Computed values

- ordered PtSe1.5Te0.5 (space group No. 156), sheet, 2-layer-thick film: PBE+D3(BJ) mean distance to the nearest neighbour 2.565 Å, height between the outermost atoms 17.38 Å, mean spacing of the layers 9.764 Å
- Cs2PbSnBr2Cl4 (space group No. 139): r2SCAN density 3.991 g/cm³, mean distance to the nearest neighbour 3.050 Å, lattice constant a 7.940 Å, lattice constant c 11.79 Å, mean distance from Br to its 2 nearest neighbours 2.948 Å, mean distance from Cl to its 2 nearest neighbours 2.807 Å
- CsRbGe2Cl6 (space group No. 6): PET-OMat-S (machine-learned potential) formation energy -1.52 eV/atom
- S-MgCuAl2, (001) surface plane, film thickness 10.6 Å: PBEsol density of states within about 0.2 eV of the Fermi level 0.460 states/eV per atom